MP2 (Psi4, basis: jun-cc-pV(Q+d)Z) gives the oxidative addition of the H3Si–SiH3 bond to Ga(CH3) a singlet-triplet gap of the attacker of 221.19 kJ/mol.